First-principles data

GaAl7N8 in Cm, at 7.5 GPa; DFT (PBEsol); electron effective mass 0.31 m₀
tetragonal GeScSbS4 in I-4m2; PET-MAD-S 1.6 (machine-learned potential) (remark: without LO-TO splitting); ω_max(Γ) 307 cm⁻¹
monoclinic Si8C7Ge in Pm; DFT (PBEsol); shortest Ge–X distance (X in the first shell) 2.189 Å; longest Ge bond length in the first coordination shell 2.239 Å
hexagonal WMoSe2Te2 in P-6m2, +1% (0001) biaxial strain, out-of-plane dimension fixed; HSE06@PBE (remark: doubtful: the step to a band edge, which was taken from another method's bands, may not hold here); calculated E_g 0.86 eV